- monoclinic C2H8N2 [P21/c, no. 14], at 3 GPa: HSE06+D3 calculated band gap 6.15 eV
- orthorhombic GeAsSe [Pnna, no. 52], +1.5% uniaxial strain along [100]: HSE06+D3(BJ) calculated band gap 2.27 eV